First-principles data

## H₄MnO₂Cl₂ (C2/m), substitutional Se on the Cl site (Se_Cl), 1 in 8
DFT (r2SCAN) results
remark: not the ground state
total magnetic moment per cell: 19 μ_B
largest local magnetic moment (spin contribution): 4.549 μ_B

## Hf2Zr2C3N (R3m), neutral C-on-N antisite, 32-atom cell, from the pure elements
DFT (PBEsol) results
defect formation enthalpy ΔH_f: 2.1 eV